We ran r2SCAN+rVV10 on Fm-3m Al(111) on P-3m1 Co2AlSi2(0001) and found that its work of separation is 2.15 J/m², its shortest interfacial contact distance is 2.40 Å and its V_CPD is -0.946 eV.